Computed values

[PBE] perovskite CsCdF₃, biaxially strained by -0.8% in the (001) plane (remark: doubtful): reciprocal of the direction-averaged inverse hole effective mass = 1.112 m0
[optB88-vdW] Ba3SrO4 (Pm-3m), +4.5% uniaxial strain along [001], other dimensions held: reciprocal of the direction-averaged inverse hole effective mass = 0.949 m0, strain energy = 16.50 meV atom⁻¹, σ (uniaxial, tension positive) = 5.155 GPa
[PBEsol] rhombohedral Li₇TaO₆ (R3), biaxially strained by +1% in the (0001) plane (remark: doubtful: the differences between the cells may be largely numerical noise or rounding): reciprocal of the direction-averaged inverse hole effective mass = 1.162 m0
[PBEsol] orthorhombic Cd₂ZnTe₃ (Cmc2₁): reciprocal of the direction-averaged inverse hole effective mass = 0.178 m0
[PBEsol] trigonal SnGe₂S₃ (P3m1) (remark: doubtful: the gap is so narrow that the bands may be inverted): reciprocal of the direction-averaged inverse hole effective mass = 0.114 m0
[LDA] TlSbO3 (R-3), on the lattice of KSbO3: reciprocal of the direction-averaged inverse hole effective mass = 1.032 m0
[r2SCAN] trigonal Mg₄Ta₂Se₉ (P3̄c1): reciprocal of the direction-averaged inverse hole effective mass = 0.458 m0
[PBE] t-ZrO₂ (remark: doubtful): reciprocal of the direction-averaged inverse hole effective mass = 1.597 m0
[r2SCAN] 4H-ZnS (P6₃mc), biaxially strained by -0.75% in the (0001) plane: reciprocal of the direction-averaged inverse hole effective mass = 0.477 m0 [experimental value: unstrained ZnS (phase not stated): hole mass 0.59 m_e]
[PBE] tetragonal Pb₂SiO₄ (I4/mmm): reciprocal of the direction-averaged inverse hole effective mass = 0.890 m0
[PW91] trigonal Lu₃C₂I (P3̄m1) (remark: doubtful): reciprocal of the direction-averaged inverse hole effective mass = 0.286 m0
[LDA] edgarbaileyite (Hg₆Si₂O₇), -0.8% strain applied along the [100] axis: reciprocal of the direction-averaged inverse hole effective mass = 0.742 m0
[r2SCAN] monoclinic YScTaNbO₈ (P2), -1.2% strain applied along the [001] axis: reciprocal of the direction-averaged inverse hole effective mass = 1.949 m0, strain energy = 1.322 meV atom⁻¹, σ (uniaxial, tension positive) = -2.659 GPa
[r2SCAN+D3(BJ)] hexagonal ordered GaTe₀.₅Se₀.₅ (P6̄m2): reciprocal of the direction-averaged inverse hole effective mass = 0.219 m0
[rev-vdW-DF2] orthorhombic BaSrTi₂O₆ (Amm2), biaxially strained by +0.5% in the (010) plane: reciprocal of the direction-averaged inverse hole effective mass = 1.148 m0
[PBEsol] rhombohedral ordered Li₀.₅Na₁.₅O (R3̄m) (remark: doubtful): reciprocal of the direction-averaged inverse hole effective mass = 3.259 m0
[PBE] Bi₄Sb₂Te₉, two-dimensional crystal: reciprocal of the direction-averaged inverse hole effective mass = 0.574 m0
[PW91] monoclinic Li₂NiZrO₄ (C2/m), uniaxial [010] strain of -2.4%, laterally clamped: reciprocal of the direction-averaged inverse hole effective mass = 1.391 m0, maximum local spin moment = 1.524 Bohr magnetons, strain energy = 5.645 meV atom⁻¹, σ (uniaxial, tension positive) = -7.726 GPa
[PBE] Ga2Al2PAs3 (Cm), -1% uniaxial strain along [100]: reciprocal of the direction-averaged inverse hole effective mass = 0.207 m0
[rev-vdW-DF2] monoclinic ZrBr₄ (P2/c), (001) in-plane biaxial strain of +3%, no out-of-plane cell relaxation (remark: doubtful): reciprocal of the direction-averaged inverse hole effective mass = 1.694 m0
[LDA] orthorhombic ordered TlCl₀.₅I₀.₅ (Amm2): reciprocal of the direction-averaged inverse hole effective mass = 0.311 m0
[PBE+D3] B2NP (P-6m2), at 4 GPa: reciprocal of the direction-averaged inverse hole effective mass = 0.084 m0
[LDA] rhombohedral GaLuO₃ (R3c) (remark: doubtful): reciprocal of the direction-averaged inverse hole effective mass = 3.990 m0
[rev-vdW-DF2] hexagonal Ga₂PCl (P6̄m2): reciprocal of the direction-averaged inverse hole effective mass = 1.006 m0
[WC] half-Heusler TaFeSb, biaxially strained by +1% in the (001) plane: reciprocal of the direction-averaged inverse hole effective mass = 0.980 m0, strain energy = 3.843 meV atom⁻¹, mean in-plane normal stress in the tension-positive convention = 3.754 GPa
[r2SCAN] cubic CaTiO₃ (Pm3̄m) (remark: doubtful): reciprocal of the direction-averaged inverse hole effective mass = 1.150 m0
[PBEsol] CdZn3SeTe3 (Pmm2): reciprocal of the direction-averaged inverse hole effective mass = 0.171 m0, shear modulus (VRH average) = 21.67 GPa, Young's modulus (Voigt–Reuss–Hill average) = 56.94 GPa, Voigt-Reuss-Hill Poisson ratio ν_VRH = 0.314, polycrystalline longitudinal sound velocity = 3.736 km s⁻¹
[LDA] monoclinic OsSbS (P2₁/c), uniaxial [100] strain of +4.5%, laterally clamped: reciprocal of the direction-averaged inverse hole effective mass = 0.594 m0
[PBE] monoclinic ordered Ge₁.₅Si₁.₅N₄ (C2) (remark: doubtful): reciprocal of the direction-averaged inverse hole effective mass = 1.422 m0
[PBE+D3(BJ)] rhombohedral ordered In₀.₅Ga₀.₅S (R3m), (0001) in-plane biaxial strain of +2%, no out-of-plane cell relaxation: reciprocal of the direction-averaged inverse hole effective mass = 0.283 m0, strain energy = 6.131 meV atom⁻¹, mean in-plane normal stress in the tension-positive convention = 2.111 GPa
[r2SCAN+D3(BJ)] tetragonal ordered Ga₀.₄Al₀.₆As (I4̄m2), biaxially strained by +0.8% in the (001) plane: reciprocal of the direction-averaged inverse hole effective mass = 0.250 m0, strain energy = 1.072 meV atom⁻¹, mean in-plane normal stress in the tension-positive convention = 0.953 GPa
[PBE] trigonal LaLuAl₂O₆ (P3̄m1) (remark: doubtful): reciprocal of the direction-averaged inverse hole effective mass = 1.910 m0